compound	space group	system	theory	remark	result
ZnInGaO4	No. 160	As at an interstitial site (As_i), ordered structure, charge state +3, phonon-carrier scattering neglected, directionally averaged	PBEsol (partly with r2SCAN force constants) + T-matrix and Boltzmann transport	the same calculation in r2SCAN missed its lab check on dopants that give free carriers; the defect's scattering is probably a little low; the real, disordered material conducts heat much less well; rough, as an atom is too loosely held to be harmonic	phononic thermal conductivity at room temperature with 1 × 10¹⁷ defects per cubic centimeter 22.7 W m-1 K-1; phonon thermal conductivity at room temperature and a defect density of 1 × 10¹⁸ cm⁻³ 22.2 W m-1 K-1; κ_lat(300 K) at a defect concentration of 1×10¹⁹ cm⁻³ 19.6 W m-1 K-1; lattice thermal conductivity (LTC) with 1 × 10^20 defects/cm^3 at room temperature 12.0 W m-1 K-1
wurtzite AlN	-	As at an interstitial site (As_i), neutral defect, S = 1/2, concentration 1 × 10²⁰ cm⁻³, directionally averaged	r2SCAN + T-matrix and Boltzmann transport	this method missed its lab check; leaves out scattering by the defect's spin or reorientation	κ_lat at room temperature with boundary scattering (L = 20 nm) 24.2 W m-1 K-1; κ_lat at room temperature with boundary scattering (L = 100 nm) 43.5 W m-1 K-1; κ_lat at room temperature with boundary scattering (L = 1000 nm) 63.0 W m-1 K-1
α-Al2O3	-	N at an interstitial site (N_i), charge state +3, free-carrier scattering neglected, defect concentration 1 × 10²⁰ cm⁻³, directionally averaged	r2SCAN + T-matrix and Boltzmann transport	this method missed its lab check on dopants that give free carriers; the defect's scattering is probably a little low	κL (300 K, massless defect, IFC perturbation only) 28.6 W m-1 K-1
rutile SnO2	P42/mnm	interstitial Li, charge +1, no free-carrier scattering, 1e20 defects/cm³, averaged over directions	r2SCAN + T-matrix and Boltzmann transport	this method missed its lab check on dopants that give free carriers; the defect's scattering is probably a little low	κ_lat at room temperature with boundary scattering (L = 20 nm) 10.8 W m-1 K-1; κ_lat at room temperature with boundary scattering (L = 100 nm) 20.1 W m-1 K-1; κ_lat at room temperature with boundary scattering (L = 1000 nm) 31.5 W m-1 K-1
bixbyite In2O3	-	C at an interstitial site (C_i), +4 charge state, 1 × 10²⁰ defects per cm³, excluding phonon scattering by free carriers	HSE06 (partly with r2SCAN force constants) + T-matrix and Boltzmann transport	the same calculation in r2SCAN missed its lab check on dopants that give free carriers; the defect's scattering is probably a little low	κ_lat at room temperature with boundary scattering (L = 20 nm) 2.87 W m-1 K-1; κ_lat at room temperature with boundary scattering (L = 100 nm) 4.07 W m-1 K-1; κ_lat at room temperature with boundary scattering (L = 1000 nm) 6.31 W m-1 K-1
wurtzite ZnO	-	O-site C (CO), off-site C (C_i-vacancy-like), q = +3, spin moment 1 μB per defect, n_def = 1×10²⁰ cm⁻³, carrier scattering not included	HSE06 (partly with r2SCAN force constants) + T-matrix and Boltzmann transport	the same calculation in r2SCAN missed its lab check on dopants that give free carriers; the defect's scattering is probably a little low; leaves out scattering by the defect's spin or reorientation; rough, as an atom is too loosely held to be harmonic	in-plane (⊥ c) lattice thermal conductivity at room temperature 13.1 W m-1 K-1; κL ∥ c at room temperature 15.5 W m-1 K-1
C	No. 227	Ru at a substitutional site (RuC), defect charge +1, spin moment 1 μB, phonon-electron scattering not included	r2SCAN + T-matrix and Boltzmann transport	this method missed its lab check on dopants that give free carriers; leaves out scattering by the defect's spin or reorientation; rough, as its electronic state depends on the k-points; sensitive to a small gap between the defect's levels	phononic thermal conductivity at room temperature with 1 × 10¹⁷ defects per cubic centimeter 2310 W m-1 K-1; phonon thermal conductivity at room temperature and a defect density of 1 × 10¹⁸ cm⁻³ 2140 W m-1 K-1; κ_lat(300 K) at a defect concentration of 1×10¹⁹ cm⁻³ 1440 W m-1 K-1; lattice thermal conductivity (LTC) with 1 × 10^20 defects/cm^3 at room temperature 471 W m-1 K-1
beta-Si3N4	P63/m	C on N's site, 2c (on the threefold axis) N site, charge +1, C relaxed off the site, no free-carrier scattering, 1e20 defects/cm³	r2SCAN + T-matrix and Boltzmann transport	this method missed its lab check on dopants that give free carriers; the defect's scattering is probably a little low; this method makes the pure crystal's conductivity far too high	in-plane (⊥ c) lattice thermal conductivity at room temperature 106 W m-1 K-1; κL ∥ c at room temperature 214 W m-1 K-1
c-Si	-	W at a substitutional site (WSi), defect charge -1, spin moment 1 μB, phonon-electron scattering not included	r2SCAN + T-matrix and Boltzmann transport	this method missed its lab check on dopants that give free carriers; leaves out scattering by the defect's spin or reorientation; sensitive to a small gap between the defect's levels	phononic thermal conductivity at room temperature with 1 × 10¹⁷ defects per cubic centimeter 163 W m-1 K-1; phonon thermal conductivity at room temperature and a defect density of 1 × 10¹⁸ cm⁻³ 153 W m-1 K-1; κ_lat(300 K) at a defect concentration of 1×10¹⁹ cm⁻³ 117 W m-1 K-1; lattice thermal conductivity (LTC) with 1 × 10^20 defects/cm^3 at room temperature 54.2 W m-1 K-1
4H-SiC	No. 186	Si-site Pd (PdSi), 4H, hex. Si site, net charge +2, 1E+20 defects/cc, excl. free-carrier scattering, orientation avg.	r2SCAN + T-matrix and Boltzmann transport	this method missed its lab check on dopants that give free carriers; the defect's scattering is probably a little low	κ_lat at room temperature with boundary scattering (L = 20 nm) 24.7 W m-1 K-1; κ_lat at room temperature with boundary scattering (L = 100 nm) 51.8 W m-1 K-1; κ_lat at room temperature with boundary scattering (L = 1000 nm) 84.3 W m-1 K-1
cubic BAs	-	Mo at an interstitial site (Mo_i), zero net charge	PBEsol (partly with r2SCAN force constants) + T-matrix and Boltzmann transport	the same calculation in r2SCAN missed its lab check; rough, as it's largely extrapolated to long waves; from a small supercell, whose images affect the defect strongly; the force constants are rough	lattice thermal conductivity κL (300 K, 1e21 defects/cm³) 31.8 W m-1 K-1
sphalerite ZnTe	-	Te-site C (CTe), -2 charge state, 1 × 10²⁰ defects per cm³, excluding phonon scattering by free carriers	r2SCAN + T-matrix and Boltzmann transport	this method missed its lab check on dopants that give free carriers	phonon thermal conductivity at room temperature with the defect's mass mismatch but unchanged force constants 14.7 W m-1 K-1
BN	No. 216	B-site Zr (ZrB), charge state q = 0, spin S = 1/2, defect density 1×10²⁰ cm⁻³	HSE06 (partly with r2SCAN force constants) + T-matrix and Boltzmann transport	the same calculation in r2SCAN missed its lab check; leaves out scattering by the defect's spin or reorientation; from a small supercell, whose images affect the defect strongly; the force constants are rough	κ_lat at room temperature with boundary scattering (L = 20 nm) 54.3 W m-1 K-1; κ_lat at room temperature with boundary scattering (L = 100 nm) 124 W m-1 K-1; κ_lat at room temperature with boundary scattering (L = 1000 nm) 197 W m-1 K-1
zinc-blende GaSb	F-43m	interstitial H, charge +1, no free-carrier scattering, 1e20 defects/cm³	r2SCAN + T-matrix and Boltzmann transport	this method missed its lab check on dopants that give free carriers; the defect's scattering is probably a little low; rough, as an atom is too loosely held to be harmonic	κL (300 K, massless defect, IFC perturbation only) 26.0 W m-1 K-1
wurtzite InN	No. 186	vacant N lattice site, charge state +1, free-carrier scattering neglected, defect concentration 1 × 10²⁰ cm⁻³, directionally averaged	r2SCAN + T-matrix and Boltzmann transport	this method missed its lab check on dopants that give free carriers; the defect's scattering is probably a little low; a lower structure may have been missed; this charge state may not be the stable one	κ_lat at room temperature with boundary scattering (L = 20 nm) 9.17 W m-1 K-1; κ_lat at room temperature with boundary scattering (L = 100 nm) 17.0 W m-1 K-1; κ_lat at room temperature with boundary scattering (L = 1000 nm) 25.7 W m-1 K-1
zinc blende InP	-	In-site Ba (BaIn), -1 charge state, 1 × 10²⁰ defects per cm³, excluding phonon scattering by free carriers	r2SCAN + T-matrix and Boltzmann transport	this method missed its lab check on dopants that give free carriers; the defect's scattering is probably a little low; rough, as an atom is too loosely held to be harmonic; its structure depends on the supercell's size	κ_lat at room temperature with boundary scattering (L = 20 nm) 3.58 W m-1 K-1; κ_lat at room temperature with boundary scattering (L = 100 nm) 7.41 W m-1 K-1; κ_lat at room temperature with boundary scattering (L = 1000 nm) 12.3 W m-1 K-1
α-Ge	-	P at an interstitial site (P_i), -1 charge state, 1 × 10²⁰ defects per cm³, excluding phonon scattering by free carriers	HSE06 (partly with r2SCAN force constants) + T-matrix and Boltzmann transport	the same calculation in r2SCAN missed its lab check on dopants that give free carriers; rough, as its electronic state depends on the k-points; rough, as an atom is too loosely held to be harmonic	κL (300 K, massless defect, IFC perturbation only) 39.9 W m-1 K-1
wurtzite GaN	-	As at an interstitial site (As_i), direction-averaged, defect charge +3, carrier-phonon scattering not included	r2SCAN + T-matrix and Boltzmann transport	this method missed its lab check on dopants that give free carriers; the defect's scattering is probably a little low; rough, as it's largely extrapolated to long waves	lattice thermal conductivity κL (300 K, 1e21 defects/cm³) 21.4 W m-1 K-1
ZB GaAs	-	Ga-site Hf (HfGa), charge state q = 0, spin S = 1/2, defect density 1×10²⁰ cm⁻³	HSE06 (partly with r2SCAN force constants) + T-matrix and Boltzmann transport	the same calculation in r2SCAN missed its lab check; leaves out scattering by the defect's spin or reorientation; from a small supercell, whose images affect the defect strongly; the force constants are rough	phonon thermal conductivity at room temperature with the defect's mass mismatch but unchanged force constants 29.0 W m-1 K-1; LTC at room temperature with the defect modelled solely by changes in interatomic force constants 27.2 W m-1 K-1
MgO	No. 225	Mg-site Ti (TiMg), defect charge +1, spin moment 1 μB, phonon-electron scattering not included	r2SCAN + T-matrix and Boltzmann transport	this method missed its lab check on dopants that give free carriers; the defect's scattering is probably a little low; leaves out scattering by the defect's spin or reorientation	phononic thermal conductivity at room temperature with 1 × 10¹⁷ defects per cubic centimeter 53.8 W m-1 K-1; phonon thermal conductivity at room temperature and a defect density of 1 × 10¹⁸ cm⁻³ 53.7 W m-1 K-1; κ_lat(300 K) at a defect concentration of 1×10¹⁹ cm⁻³ 53.1 W m-1 K-1; lattice thermal conductivity (LTC) with 1 × 10^20 defects/cm^3 at room temperature 48.0 W m-1 K-1; lattice thermal conductivity κL (300 K, 1e21 defects/cm³) 31.0 W m-1 K-1
monoclinic HfO2	-	As at an interstitial site (As_i), charge state +3, free-carrier scattering neglected, defect concentration 1 × 10²⁰ cm⁻³, directionally averaged	r2SCAN + T-matrix and Boltzmann transport	this method missed its lab check on dopants that give free carriers; the defect's scattering is probably a little low; the host's anharmonic force constants fit less well than usual	κL (300 K, massless defect, IFC perturbation only) 9.60 W m-1 K-1
corundum-type Ga2O3	-	Ga-site Fe (FeGa), 1 × 10^20 defects per cm^3, each with charge +2 and 3 unpaired electrons, no scattering by free carriers, mean over crystal directions	HSE06 (partly with r2SCAN force constants) + T-matrix and Boltzmann transport	the same calculation in r2SCAN missed its lab check on dopants that give free carriers; the defect's scattering is probably a little low; leaves out scattering by the defect's spin or reorientation	κ_lat at room temperature with boundary scattering (L = 20 nm) 5.24 W m-1 K-1; κ_lat at room temperature with boundary scattering (L = 100 nm) 7.81 W m-1 K-1; κ_lat at room temperature with boundary scattering (L = 1000 nm) 11.3 W m-1 K-1
cubic AlSb	-	Al-site Hf (HfAl), +1 charge state, excluding phonon scattering by free carriers	r2SCAN + T-matrix and Boltzmann transport	this method missed its lab check on dopants that give free carriers; the defect's scattering is probably a little low	phononic thermal conductivity at room temperature with 1 × 10¹⁷ defects per cubic centimeter 62.5 W m-1 K-1; phonon thermal conductivity at room temperature and a defect density of 1 × 10¹⁸ cm⁻³ 59.7 W m-1 K-1; κ_lat(300 K) at a defect concentration of 1×10¹⁹ cm⁻³ 45.3 W m-1 K-1; lattice thermal conductivity (LTC) with 1 × 10^20 defects/cm^3 at room temperature 20.0 W m-1 K-1; lattice thermal conductivity κL (300 K, 1e21 defects/cm³) 6.32 W m-1 K-1